Simulation summary

Crystal, Space group, Functional, Result
intermetallic Mg₃Pt₅, #55, DFT (r2SCAN), permittivity at 633 nm (ε1) -9.0; permittivity at 633 nm (ε2) 23
cesium radium bismuth oxide (CsRa₂BiO₅), #71, r²SCAN+SOC, r2SCAN gap with the coupling 1.73 eV